DFT results

| compound | space group | theory | remark | result | expt. |
|---|---|---|---|---|---|
| LaPd4Cu | No. 65 | DFT-r2SCAN | - | Bader volume averaged over La sites 20.7 Å^3; Bader volume averaged over Pd sites 18.2 Å^3; Bader volume averaged over Cu sites 13.2 Å^3 | - |
| BiGa(SeO3)3 | No. 19 | DFT-r2SCAN | - | Bader volume averaged over Bi sites 18.7 Å^3; Bader volume averaged over Ga sites 6.9 Å^3; Bader volume averaged over Se sites 16.2 Å^3; Bader volume averaged over O sites 14.8 Å^3 | - |
| Tb2Sn2O7 | Fd-3m | r²SCAN shifted to the HSE06 gap | 4f levels left out | refractive index n (λ → ∞) 1.95; electronic dielectric constant 3.79; n at 589 nm 1.98; ν_d 43; direct absorption onset at α = 1 μm⁻¹ 5.14 eV; theoretical absorption onset relative to the band gap 0.60 eV | - |
| Sr2FeO3 | No. 71 | r²SCAN+U | - | maximum sphere-projected spin moment 3.36 μ_B | Sr2FeO3 (phase not stated): ordered moment = 3.1 μB (for Fe) |
| Fe2Co3Al | No. 65 | DFT-r2SCAN | - | Im ε_inter at ħω = 0.5 eV 19; Im ε_inter at ħω = 0.75 eV 14; Im ε_inter at ħω = 1 eV 13; Im ε_inter at ħω = 1.25 eV 17; Im ε_inter at ħω = 1.5 eV 25; Im ε_inter at ħω = 2 eV 22 | - |
| C11H10Cl2N4OZn | No. 43 | r²SCAN+rVV10 | - | C44 6.9 GPa; C55 4.5 GPa; C66 4.5 GPa | - |
| PbCrVO5 | C2/c | DFT-HSE06 | - | max. abs. magnetic moment per Cr atom (within atomic spheres) 2.37 μ_B | - |
| V6IrAl | Pm-3 | DFT-r2SCAN | metallic, and in good metals electrons carry most of the heat | electronic part of the thermal conductivity at 300 K derived from the electrical resistivity via the W–F law 11 W/mK; K/μ 2.18; longitudinal speed of sound 6.55 km/s; transverse acoustic velocity 3.49 km/s; average sound velocity 3.90 km/s; T_D 488 K; minimum lattice thermal conductivity 1.3 W/mK | - |
| BaGaAlS4 | No. 125 | DFT-HSE06 | - | theoretical band-gap energy 3.81 eV | - |
| Ba3NiC4 | No. 12 | DFT-r2SCAN | - | electric field gradient (EFG) V_zz at nickel nuclei -7.10 ×10²¹ V/m²; nickel electric field gradient (EFG) asymmetry parameter 0.04; Ni quadrupolar coupling constant C_Q (absolute value) 27.8 MHz; maximum nickel nuclear quadrupole resonance (NQR) frequency 13.9 MHz | - |
| CuAg2Au | No. 99 | DFT-r2SCAN | - | product of resistivity and electron mean free path along the least favourable axis 10.3 ×10⁻¹⁶ Ω m² | - |
| Nb2P4O15 | P21 | DFT-r2SCAN | - | C11 149 GPa; C12 26.5 GPa; C13 17.8 GPa; C22 54.6 GPa; C23 26.2 GPa; C33 47.7 GPa | - |
| Ca4AlP | No. 13 | DFT-r2SCAN | metallic, and in good metals electrons carry most of the heat | K/μ 1.71; longitudinal speed of sound 5.18 km/s; transverse acoustic velocity 2.97 km/s; average sound velocity 3.30 km/s; T_D 305 K; minimum lattice thermal conductivity 0.60 W/mK | - |
| MgZn4Co6O16 | No. 8 | r²SCAN+U | - | electric field gradient (EFG) V_zz at magnesium nuclei 1.72 ×10²¹ V/m²; magnesium electric field gradient (EFG) asymmetry parameter 0.92; Mg quadrupolar coupling constant C_Q (absolute value) 8.27 MHz; maximum magnesium nuclear quadrupole resonance (NQR) frequency 2.22 MHz | - |
| LaGdZn2Sb2O2 | No. 99 | DFT-r2SCAN | - | volume 20.7 Å^3/atom | - |
| Cd2SeS | No. 115 | r²SCAN+rVV10 | - | elastic shear modulus 15.1 GPa; E 41.7 GPa; ν 0.38; mass density 5.23 g cm⁻³; bulk modulus (K) 58.3 GPa; A^U 1.4 | - |